DFT results

## AlAsGa3N3 [#6]
PET-OMAD-S (machine-learned potential) results
shear modulus (Hill average): 66.64 GPa
Young's modulus (Hill average): 171.4 GPa
Poisson's ratio (Hill average): 0.286
Vickers hardness (empirical estimate): 10.06 GPa
longitudinal speed of sound in a polycrystal: 6.396 km/s
transverse speed of sound in a polycrystal: 3.503 km/s

## AgAl3NiPt [#156]
DFT-PBEsol results
shear modulus (Hill average): 45.61 GPa
Young's modulus (Hill average): 123.6 GPa
elastic constant C11: 176.9 GPa
elastic constant C12: 121.2 GPa
elastic constant C13: 106.5 GPa
elastic constant C33: 266.7 GPa

## La2Pd2Si3Ge [Amm2]
PET-OMat-S (machine-learned potential) results
shear modulus (Hill average): 46.98 GPa
Young's modulus (Hill average): 121.4 GPa
highest zone-centre vibration of the computed cell: 316.6 cm⁻¹
energy of mixing from LaPdGe2 and LaPdSi2 in the Cmcm structure: -10.32 meV/atom
Poisson's ratio (Hill average): 0.292
longitudinal speed of sound in a polycrystal: 4.899 km/s

## As2Bi4La5Te2Y3 [#8]
MACE-MPA-0 (machine-learned potential) results
shear modulus (Hill average): 30.62 GPa
Young's modulus (Hill average): 76.81 GPa
highest zone-centre vibration of the computed cell: 156.2 cm⁻¹
energy of mixing from La4Bi2AsTe and Y4Bi2AsTe in the P2/m structure: 17.74 meV/atom
Poisson's ratio (Hill average): 0.254
longitudinal speed of sound in a polycrystal: 3.632 km/s

## CuMg3Rh2 [#123]
PET-OMAD-S (machine-learned potential) results
shear modulus (Hill average): 53.44 GPa
Young's modulus (Hill average): 136.4 GPa
elastic constant C11: 145.7 GPa
elastic constant C12: 84.94 GPa
elastic constant C13: 74.23 GPa
elastic constant C33: 155.7 GPa

## Al2As6BIn3 [#8]
PET-OMAD-S (machine-learned potential) results
shear modulus (Hill average): 31.50 GPa
Young's modulus (Hill average): 81.16 GPa
highest zone-centre vibration of the computed cell: 554.9 cm⁻¹
Poisson's ratio (Hill average): 0.288
Vickers hardness (empirical estimate): 4.756 GPa
longitudinal speed of sound in a polycrystal: 4.594 km/s

## GeMgO6Sc2 [#146]
DFT-PBEsol results
shear modulus (Hill average): 84.26 GPa
Young's modulus (Hill average): 216.3 GPa
elastic constant C11: 314.5 GPa
elastic constant C12: 147.4 GPa

## MnNi4Pd4 [#139]
MACE-MPA-0 (machine-learned potential) results
shear modulus (Hill average): 68.28 GPa
Young's modulus (Hill average): 180.1 GPa
elastic constant C11: 270.9 GPa
elastic constant C12: 88.26 GPa
elastic constant C13: 138.6 GPa
elastic constant C33: 216.3 GPa

## Hf3TiTa4Cr4 [P2/m]
SevenNet-0 (machine-learned potential) results
shear modulus (Hill average): 36.29 GPa
Young's modulus (Hill average): 101.8 GPa
highest zone-centre vibration of the computed cell: 278.5 cm⁻¹
energy of mixing from TiTaCr and HfTaCr in the Imma structure: -1.616 meV/atom
Poisson's ratio (Hill average): 0.402
longitudinal speed of sound in a polycrystal: 4.227 km/s

## Ga3In4N7 [#119]
GFN1-xTB (tight binding) results
shear modulus (Hill average): 37.44 GPa
Young's modulus (Hill average): 98.09 GPa
elastic constant C11: 141.6 GPa
elastic constant C12: 46.70 GPa
elastic constant C13: 68.90 GPa
elastic constant C33: 122.3 GPa

## Cu4MnPd4 [#139]
MACE-MPA-0 (machine-learned potential) results
shear modulus (Hill average): 57.93 GPa
Young's modulus (Hill average): 153.4 GPa
elastic constant C11: 249.8 GPa
elastic constant C12: 69.08 GPa
elastic constant C13: 121.5 GPa
elastic constant C33: 184.4 GPa

## Cs2I6Th [#225]
PET-MAD-S 1.6 (machine-learned potential) results
shear modulus (Hill average): 6.47 GPa
Young's modulus (Hill average): 15.74 GPa
elastic constant C11: 18.07 GPa
elastic constant C12: 4.90 GPa
elastic constant C44: 6.39 GPa
Poisson's ratio (Hill average): 0.217

## Ca2Pd2TeSeO12 [C2]
SevenNet-l3i5 (machine-learned potential) results
shear modulus (Hill average): 42.25 GPa
Young's modulus (Hill average): 109.9 GPa
highest zone-centre vibration of the computed cell: 647.1 cm⁻¹
energy of mixing from CaPdSeO6 and CaPdTeO6 in the P312 structure: 0.562 meV/atom
Poisson's ratio (Hill average): 0.301
longitudinal speed of sound in a polycrystal: 5.553 km/s

## O2V [#12]
MACE-MPA-0 (machine-learned potential) results
shear modulus (Hill average): 53.83 GPa
Young's modulus (Hill average): 144.2 GPa
Poisson's ratio (Hill average): 0.340
longitudinal speed of sound in a polycrystal: 7.280 km/s
transverse speed of sound in a polycrystal: 3.587 km/s
elastic Debye temperature: 539.6 K
expt.: O2V (phase not stated): Debye temperature = 700 K (powder, calorimetric, from heat capacity at 150 K, insulating phase)

## Hf5Nb3In4 [Cm]
DFT-r2SCAN results
shear modulus (Hill average): 44.90 GPa
Young's modulus (Hill average): 120.2 GPa
Poisson's ratio (Hill average): 0.339
longitudinal speed of sound in a polycrystal: 4.100 km/s
transverse speed of sound in a polycrystal: 2.026 km/s
elastic Debye temperature: 246.9 K

## K2Li4LuScSb4 [C2/m]
PET-OMat-S (machine-learned potential) results
shear modulus (Hill average): 18.46 GPa
Young's modulus (Hill average): 44.65 GPa
highest zone-centre vibration of the computed cell: 421.9 cm⁻¹
energy of mixing from KLi2LuSb2 and KLi2ScSb2 in the P-3m1 structure: 1.179 meV/atom
Poisson's ratio (Hill average): 0.210
longitudinal speed of sound in a polycrystal: 3.443 km/s

## zircon-type ScVO4 [I41/amd]
DFT-HSE06 results
shear modulus (Hill average): 47.14 GPa
Young's modulus (Hill average): 128.9 GPa
elastic constant C11: 271.0 GPa
elastic constant C12: 83.03 GPa
elastic constant C13: 110.4 GPa
elastic constant C33: 317.8 GPa

## Al2As5Ga3InP [#8]
GFN1-xTB (tight binding) results
shear modulus (Hill average): 26.41 GPa
Young's modulus (Hill average): 68.63 GPa
highest zone-centre vibration of the computed cell: 388.3 cm⁻¹
energy of mixing from InAl5PAs5 and InGa5PAs5 in the Cm structure: -26.13 meV/atom
Poisson's ratio (Hill average): 0.299
Vickers hardness (empirical estimate): 3.988 GPa

## Au4CsK3 [#229]
DFT-PBEsol results
shear modulus (Hill average): 9.24 GPa
Young's modulus (Hill average): 23.54 GPa
highest zone-centre vibration of the computed cell: 114.4 cm⁻¹
energy of mixing from CsAu and KAu in the Pm-3m structure: 18.07 meV/atom
Poisson's ratio (Hill average): 0.275
longitudinal speed of sound in a polycrystal: 2.073 km/s

## N6S2TeZr6 [#162]
PET-OMAD-S (machine-learned potential) results
shear modulus (Hill average): 79.03 GPa
Young's modulus (Hill average): 202.8 GPa
highest zone-centre vibration of the computed cell: 656.0 cm⁻¹
energy of mixing from Zr2N2Te and Zr2N2S in the P-3m1 structure: 42.26 meV/atom
Poisson's ratio (Hill average): 0.283
longitudinal speed of sound in a polycrystal: 6.558 km/s

## Al3In3NP5 [#156]
GFN1-xTB (tight binding) results
shear modulus (Hill average): 28.15 GPa
Young's modulus (Hill average): 74.41 GPa
elastic constant C11: 114.9 GPa
elastic constant C12: 52.38 GPa
elastic constant C13: 42.87 GPa
elastic constant C33: 120.4 GPa

## La4ZnCd2HgSi4 [C2]
PET-MAD-S 1.6 (machine-learned potential) results
shear modulus (Hill average): 36.09 GPa
Young's modulus (Hill average): 92.42 GPa
highest zone-centre vibration of the computed cell: 289.6 cm⁻¹
energy of mixing from La2ZnCdSi2 and La2CdHgSi2 in the Imm2 structure: -1.600 meV/atom
Poisson's ratio (Hill average): 0.281
longitudinal speed of sound in a polycrystal: 4.242 km/s

## Ni2AgSi [P4/mmm]
SevenNet-l3i5 (machine-learned potential) results
shear modulus (Hill average): 42.69 GPa
Young's modulus (Hill average): 112.1 GPa
elastic constant C11: 195.6 GPa
elastic constant C12: 115.7 GPa
elastic constant C13: 70.21 GPa
elastic constant C33: 94.78 GPa

## V4Pt [R-3m]
MEAM (force field) results
shear modulus (Hill average): 69.48 GPa
Young's modulus (Hill average): 184.2 GPa
elastic constant C11: 285.4 GPa
elastic constant C12: 141.0 GPa
elastic constant C13: 117.2 GPa
elastic constant C33: 264.2 GPa